At the PET-OMat-S+D3(BJ) (machine-learned potential) level, monoclinic ordered In0.4Al0.6As0.2Sb0.8 in Cm shows a VRH shear modulus G of 25.17 GPa, an E_VRH of 64.86 GPa, a polycrystalline Poisson's ratio ν (Hill average) of 0.288, an empirical-model Hv of 3.801 GPa, a longitudinal sound velocity v_l (polycrystalline) of 4.179 km/s and a polycrystalline shear wave velocity of 2.280 km/s. At the MACE-MPA-0 (machine-learned potential) level, orthorhombic Ni3Co3Ga2 in Pmmm shows a volume per atom of 12 Å^3/atom. According to MEAM (force field), orthorhombic Ni2Co7 in Immm (-1% biaxial strain in the (100) plane) has an E_strain of 2.380 meV per atom and an average in-plane normal stress (+ tensile, − compressive) of -3.514 GPa. At the SevenNet-l3i5 (machine-learned potential) level, hexagonal Zr2FeAs2 in P63/mmc (remark: doubtful: it relaxed to a cell whose proportions differ from the given one's by over 8%) shows a VRH shear modulus G of 44.95 GPa, an E_VRH of 122.0 GPa, a C11 of 192.7 GPa, a C12 of 118.0 GPa, a C13 of 125.1 GPa and a C33 of 165.4 GPa. At the MACE-MPA-0 (machine-learned potential) level, Co2Cu2GaSb in P-6m2 shows a formation energy of 0.0 eV atom⁻¹. According to SG4, orthorhombic TiSi in Cmmm (+1% uniaxial strain along [001]) has an average DOS within approximately ±0.2 eV of the Fermi level of 0.534 states/eV per atom, a mean carrier speed at the Fermi energy of 4.367 10⁵ m/s, an E_strain of 0.777 meV per atom and a uniaxial normal stress (compression negative) of 1.823 GPa. At the HSE06+D3 level, monoclinic HfS2Br2 in C2/m shows a calculated smallest direct gap of 2.631 eV. According to r2SCAN+D3(BJ), monoclinic Te2AsPCl2 in Cm has a crystal density of 4.540 g/cm3, an average nearest-neighbour interatomic distance of 2.551 Å, a lattice parameter a of 25.59 Å, a unit cell dimension b of 3.804 Å, a unit cell dimension c of 6.716 Å and a lattice parameter β (conventional cell) of 104.8 °.